First-principles data

[ωB97M-V//ωB97X-D3(BJ)] gas-phase dissociative ionization e⁻ + WOCl4(OMe2) → WOCl3(OMe2) + Cl⁺ + 2 e⁻ (remark: not checked against measurements): reaction threshold energy from thermochemistry at 0 K = 15.44 eV
[r2SCAN-D4//ωB97X-D3(BJ)] gas-phase formation of a rearranged SiH3O⁺ ion via e⁻ + SiCl(OSiH3) → SiCl + SiH3O⁺ + 2e⁻ (remark: not checked against measurements): reaction threshold energy from thermochemistry at 0 K = 11.62 eV